Simulation summary

amorphous In-Ga-O with In:Ga = 2:1, In atom (bonded to 6 O; 3.72 Å from the defect) at an O vacancy holding one H (charge +1; as H on metal; the missing O was bonded to 1 In and 2 Ga; nearest metals Ga at 1.9 Å, Ga at 2.5 Å, In at 2.6 Å, In at 2.9 Å and Ga at 3.6 Å) by HSE06 on r²SCAN geometries (remark: such values missed their lab check, which had only other elements; a learned potential made the glass) => quadrupole coupling C_Q of ¹¹⁵In 175 MHz
amorphous In-Zn-O with In:Zn = 2:1, In atom (bonded to 5 O; to 6 O without the defect; 3.81 Å from the defect) at an O vacancy holding one H (charge +1; as H on metal; the missing O was bonded to 2 In and 2 Zn; nearest metals Zn at 1.8 Å, Zn at 2.0 Å, In at 2.1 Å, In at 3.0 Å and In at 3.7 Å) by HSE06 on r²SCAN geometries (remark: such values missed their lab check, which had only other elements; a learned potential made the glass; includes a lasting rearrangement of the glass) => quadrupole coupling C_Q of ¹¹⁵In -211 MHz
amorphous In-Zn-O with In:Zn = 5:1, In atom (bonded to 6 O at 2.04 to 2.47 Å), defect-free, melt-quenched sample 6 by LAK on r²SCAN geometries (remark: such values missed their lab check, which had only other elements; a learned potential made the glass) => quadrupole coupling C_Q of ¹¹⁵In -222 MHz
amorphous In-Ga-Zn-O (In:Ga:Zn = 3:2:1), In atom (bonded to 5 O at 2.07 to 2.32 Å), defect-free, melt-quenched sample 6 by LAK on r²SCAN geometries (remark: such values missed their lab check, which had only other elements; a learned potential made the glass) => quadrupole coupling C_Q of ¹¹⁵In 264 MHz
amorphous In-Ga-Zn-O (In:Ga:Zn = 4:1:1), In atom (bonded to 5 O at 2.00 to 2.29 Å), defect-free, melt-quenched sample 6 by LAK on r²SCAN geometries (remark: such values missed their lab check, which had only other elements; a learned potential made the glass) => quadrupole coupling C_Q of ¹¹⁵In -350 MHz